{"formula": "CsCOF3", "sg": "P21/c", "xc": "DFT (r2SCAN)", "per-atom electron population of the occupied F(2p) states": 5.4, "occupied F 2p band center relative to the valence band maximum [eV]": -3.80}
{"formula": "cubic Br₁₂Mn₃NaRb₄", "sg": "Im3̄m", "xc": "r2SCAN+U+rVV10", "ΔEf [eV atom⁻¹]": -1.55}
{"formula": "tetragonal Ag₄CuMg₃", "sg": "I4/mmm", "xc": "DFT (r2SCAN)", "absorption cross section per particle volume (C_abs/V) for a small sphere immersed in water, 400 to 700 nm [μm²/μm³]": 21, "absorption cross section per particle volume (C_abs/V) for a small sphere immersed in water, 700 to 1350 nm [μm²/μm³]": 0.88}
{"formula": "tetragonal Au₅Ca₂InPd₂", "sg": "P4/mbm", "xc": "DFT (r2SCAN)", "ε″ (interband, 0.5 eV)": 91, "ε″ (interband, 0.75 eV)": 60, "ε″ (interband, 1 eV)": 53, "ε″ (interband, 1.25 eV)": 27, "ε″ (interband, 1.5 eV)": 19, "ε″ (interband, 2 eV)": 10}
{"formula": "tetragonal InMg₄Zn₃", "sg": "P4/mmm", "xc": "DFT (r2SCAN)", "zinc 3d density of states at the Fermi energy per eV per zinc atom": 0.006, "indium 5s density of states at the Fermi energy per eV per indium atom": 0.076, "indium 5p density of states at the Fermi energy per eV per indium atom": 0.56}
{"formula": "tetragonal Pd₉V₂Zn", "sg": "P4/mmm", "xc": "DFT (r2SCAN)", "magnitude of the Zn quadrupole coupling constant [MHz]": 2.56, "highest-frequency Zn NQR line [MHz]": 0.767}
{"formula": "filled skutterudite Fe₄P₁₂Sr", "xc": "DFT (r2SCAN)", "strontium site moment [μB]": -0.03, "iron site moment [μB]": 0.41}
{"formula": "monoclinic CuZrF₆·4H₂O", "sg": "P2₁/c", "xc": "r2SCAN+rVV10", "K/G": 1.42, "longitudinal sound velocity [km s⁻¹]": 3.86, "shear sound velocity [km s⁻¹]": 2.33, "Debye-averaged speed of sound [km s⁻¹]": 2.57, "Debye temp. [K]": 359, "κL,min [W m⁻¹ K⁻¹]": 1.0}
{"formula": "tetragonal Au₃Pd₁₂Sn", "sg": "P4/mmm", "xc": "DFT (r2SCAN)", "per-atom electron population of the occupied Sn(5p) states": 2.4, "centroid of the occupied Sn 5p PDOS (EF = 0) [eV]": -4.28}
{"formula": "trigonal AgBa₂Sn₆", "sg": "P3̄m1", "xc": "DFT (r2SCAN)", "Ba-site Vzz [×10²¹ V/m²]": -0.89, "asymmetry parameter of the electric field gradient at Ba": 0.00, "magnitude of the Ba quadrupole coupling constant [MHz]": 5.07, "highest-frequency Ba NQR line [MHz]": 2.54, "Ag-site Vzz [×10²¹ V/m²]": -3.23, "asymmetry parameter of the electric field gradient at Ag": 0.00}
{"formula": "triclinic C₁₃H₁₀BrNO", "sg": "P1̄", "xc": "r2SCAN+rVV10", "elastic stiffness C24 [GPa]": -0.2, "elastic stiffness C25 [GPa]": -0.1, "elastic stiffness C26 [GPa]": -0.3, "elastic stiffness C34 [GPa]": 9.9, "elastic stiffness C35 [GPa]": -2.9, "elastic stiffness C36 [GPa]": -0.1}
{"formula": "tetragonal CoSiY", "sg": "P4/nmm", "xc": "DFT (r2SCAN)", "ΔEf [eV atom⁻¹]": -0.71}
{"formula": "cubic Co₄NiZr", "sg": "F4̄3m", "xc": "DFT (r2SCAN)", "plasma frequency [eV]": 3.48, "r.m.s. Fermi speed [×10⁵ m/s]": 2.21, "λ × ρ0 [×10⁻¹⁶ Ω m²]": 12.9, "spin polarisation of the current [%]": 58}
{"formula": "tetragonal CeCu₂F₈Na", "sg": "I422", "xc": "r2SCAN+U", "Na-site Vzz [×10²¹ V/m²]": 0.198, "asymmetry parameter of the electric field gradient at Na": 0.22, "magnitude of the Na quadrupole coupling constant [MHz]": 0.497, "highest-frequency Na NQR line [MHz]": 0.251, "Cu-site Vzz [×10²¹ V/m²]": -13.1, "asymmetry parameter of the electric field gradient at Cu": 0.03}
{"formula": "tetragonal CuDyOSe", "sg": "P4/nmm", "xc": "r2SCAN shifted to the HSE06 gap", "ordinary-ray index of refraction at a wavelength of 589 nm": 2.81, "real part of the refractive index for E ∥ c at 589 nm": 2.67}
{"formula": "Y2MgCo2", "sg": "P4/mbm", "xc": "DFT (r2SCAN)", "ρλ figure of merit along the worst transport axis [×10⁻¹⁶ Ω m²]": 33.6}
{"formula": "Ni8Pt2Sn", "sg": "C2/m", "xc": "DFT (r2SCAN)", "per-atom electron population of the occupied Ni(3d) states": 8.8, "centroid of the occupied Ni 3d PDOS (EF = 0) [eV]": -2.03, "per-atom electron population of the occupied Pt(5d) states": 9.0, "centroid of the occupied Pt 5d PDOS (EF = 0) [eV]": -3.95, "per-atom electron population of the occupied Sn(5s) states": 1.4, "centroid of the occupied Sn 5s PDOS (EF = 0) [eV]": -8.92}
{"formula": "orthorhombic Al₅Pd₃Y₂", "sg": "Ibam", "xc": "DFT (r2SCAN)", "modulus of rigidity (G) [GPa]": 42.4, "elastic modulus [GPa]": 113, "Poisson's ratio": 0.33, "crystallographic density Dx [g/cm^3]": 5.70, "bulk modulus under hydrostatic loading [GPa]": 108, "elastic anisotropy (universal index)": 0.17}
{"formula": "BaPd2F8", "sg": "C2/m", "xc": "DFT (r2SCAN)", "energy above the convex hull [meV per atom]": 106, "cohesive energy of the solid [eV atom⁻¹]": 3.75, "crystallographic density Dx [g/cm^3]": 4.81}
{"formula": "orthorhombic FeIr₆Ni₅", "sg": "Immm", "xc": "DFT (r2SCAN)", "minimum nickel–iridium bond distance d_min [Å]": 2.57, "minimum iron–iridium bond distance d_min [Å]": 2.59}
{"formula": "La2Cu5Zn", "sg": "Cmcm", "xc": "DFT (r2SCAN)", "Re(ε) at 633 nm": -9.8, "ε2 at 633 nm": 13}
{"formula": "tetragonal Al₂FeLaMg", "sg": "P4/mmm", "xc": "DFT (r2SCAN)", "elastic stiffness C11 [GPa]": 190, "elastic stiffness C12 [GPa]": 1.3, "elastic stiffness C13 [GPa]": 3.2, "elastic stiffness C33 [GPa]": 172, "elastic stiffness C44 [GPa]": 29.2, "elastic stiffness C66 [GPa]": 32.6}
{"formula": "Ti12NbSn3", "sg": "Pmmm", "xc": "DFT (r2SCAN)", "ρλ figure of merit along the worst transport axis [×10⁻¹⁶ Ω m²]": 31.6, "spin polarisation of the current [%]": 22}
{"formula": "Zr5TiAu2", "sg": "P-4m2", "xc": "DFT (r2SCAN)", "electronic density of states N(EF) with SO coupling [per eV per atom]": 0.84}